Calculated properties

orthorhombic Cd₃HgS₃Se in Amm2, neutral antisite Cd on the Hg sublattice, 32-atom host supercell / GGA-PBEsol / mean outward displacement of first-shell atoms from the defect site: -0.018 angstrom / maximum displacement of a host atom from its unrelaxed position: 0.019 angstrom
Ag2AlGaS4 in I-4 / SevenNet-l3i5+D3(BJ) (machine-learned potential) / bulk modulus B_0: 70 GPa
tetragonal Zr₄Ti₇VMo₄ in I4mm, closely spaced impurity pair / GGA-PBEsol / N(E) within ~0.4 eV of E_F: 1.431 states/eV per atom / pair interaction energy E_int (negative values indicate attraction): 0.064 eV
La2OS2 in Cmc21, (010) surface, 7.6 Å film / GGA-PBEsol / ionization potential (IP): 4.78 eV
In₂Te₅(I), Sn substituting for Te (site 1 of 5), dopant: Sn, 5% / r2SCAN0 / calculated largest E_g near the Fermi energy: 1.619 eV / calculated occupied-unoccupied gap: 1.619 eV
tetragonal Ag₂InAlTe₄ in I-4, Ga substituting for In, 1-in-5 replacement / r²SCAN / calculated largest E_g near the Fermi energy: 1.085 eV / calculated occupied-unoccupied gap: 1.085 eV
hexagonal ScTiNi in P-62m, vanadium substituting for Ti, 1-in-9 replacement / BEEF-vdW (remark: doubtful: it includes the strain energy of another functional's geometry) / energy of substitution: 0.52 eV
triclinic Y₆SbP₂S₃ in P-1, Cl substituting for S (site 2 of 2), 1-in-9 replacement / r²SCAN / lattice parameter a: 4.031 angstrom / unit-cell parameter b: 8.108 angstrom / c lattice constant: 9.014 angstrom / doped-site bond distance d_avg, averaged over the 6 nearest neighbours: 3.015 angstrom / lattice volume change on a per-atom basis: 0.478 %